Compound & Symmetry & System & Functional & Remark & E$_b$ (positive if bound) [eV] \\
\hline
molybdenum & Im$\bar{3}$m & Mn_Mo + O_i defect complex, supercell of 108 sites, pair distance 3.90 Å, 1 shared host neighbour, O with 6 neighbouring Mo & r²SCAN & not checked against measurements; the functionals find different magnetic states; this functional magnetizes the host in some of these cells, perhaps spuriously & -0.012 \\